HSE06 hybrid DFT gives A15 Nb3Au (under biaxial strain of -1.5% in the (111) plane) a density of states within about 0.2 eV of the Fermi level of 1.158 states/eV per atom, an energy relative to the unstrained cell of 2.097 meV/atom and a mean in-plane stress, positive in tension of -2.362 GPa. HSE06 hybrid DFT gives SrTa2Pt2 (I4/mmm) a computed band gap of 0.00 eV. HSEsol predicts that rhombohedral KNbO3 (R3m) (ε_[1-100] = -1.5%, uniaxial) has a computed band gap of 3.38 eV. DFT (PBEsol) predicts that RbHgF (P4/nmm) has a hole mass (harmonic mean over directions) of 0.940 m_e, a shear modulus (Hill average) of 8.59 GPa, a Young's modulus (Hill average) of 22.45 GPa, an elastic constant C11 of 38.21 GPa and an elastic constant C12 of 23.71 GPa.